DFT results

monoclinic AlBN2 (Pc), (010) slab, 16.9 Å film by DFT (PBEsol) => conduction band minimum below the vacuum level 2.3 eV